Computed values

Sc2Co2Sn (space group Cmmm)
functional: r2SCAN with spin–orbit coupling
magnetic anisotropy constant: 0.29 MJ/m³

Ta2Mn3Al (space group P63/mmc)
functional: r2SCAN with spin–orbit coupling
magnetic anisotropy constant: 3.21 MJ/m³
magnetic anisotropy energy: 0.58 meV per magnetic atom

MnRuIrSi (space group F-43m, #216)
functional: r2SCAN with spin–orbit coupling
magnetic anisotropy constant: -1.29 MJ/m³
magnetic anisotropy energy: -0.42 meV per magnetic atom

TiCoRh4Zn2 (space group P4/mmm)
functional: r2SCAN with spin–orbit coupling
magnetic anisotropy constant: 0.79 MJ/m³
magnetic anisotropy energy: 0.53 meV per magnetic atom

Mn5Co6Al (space group Cmmm)
functional: r2SCAN with spin–orbit coupling
magnetic anisotropy constant: 0.022 MJ/m³
magnetic anisotropy energy: 0.0017 meV per magnetic atom

CoNi12Ga3 (space group P4/mmm)
functional: r2SCAN with spin–orbit coupling
magnetic anisotropy constant: 0.27 MJ/m³
magnetic anisotropy energy: 0.050 meV per magnetic atom
magnetic anisotropy field: 1.4 T
magnetic hardness parameter: 1.20
bound on the energy product: 47 kJ/m³

CrMnB<sub>2</sub> (space group Amm2, #38)
functional: r2SCAN with spin–orbit coupling
magnetic anisotropy constant: 0.34 MJ/m³
magnetic anisotropy energy: 0.072 meV per magnetic atom

NiRuRhPt (space group I-4m2)
functional: r2SCAN with spin–orbit coupling
magnetic anisotropy constant: 0.17 MJ/m³
magnetic anisotropy energy: 0.055 meV per magnetic atom